[PBEsol on rescaled r2SCAN geometries] TiSi2 (space group Fddd), P_{i} center, P on the Si site with the host atom pushed off it, p(PH3) = p(H2) = 1 bar, assuming no compound formation (remark: not checked against measurements; the lowest interstitial has a host atom off its site, which may take a high barrier to reach; in the undisturbed crystal it would dissolve less, bind to vacancies more strongly and perhaps move faster): log₁₀ ceq (dissolved P atoms per host atom, T = 100 °C) = -24.3, log₁₀ ceq (dissolved P atoms per host atom, T = 400 °C) = -12.8, log₁₀ ceq (dissolved P atoms per host atom, T = 800 °C) = -7.3